When Pd4Te3Se2 in C2/m, no. 12 is calculated with r2SCAN, the volume-normalized absorption cross section of a small nanosphere in water (400–700 nm) is 21 μm²/μm³ and the volume-normalized absorption cross section of a small nanosphere in water (700–1350 nm) is 2.8 μm²/μm³.